BiFeO2S (P4mm), neutral Fe-on-Bi antisite, 30-atom cell | r²SCAN | net spin moment of the cell 5 μB | largest spin moment on one atom 3.771 μB